DFT results

At the r2SCAN, against HSE06's band edges level, an Ag substitutional on Mg in zinc-blende MgS shows an acceptor transition level relative to the valence band maximum of 1.98 eV, a defect emission peak energy of 2.15 eV and a classical carrier capture barrier ΔE$_{b}$ of 2.92 eV.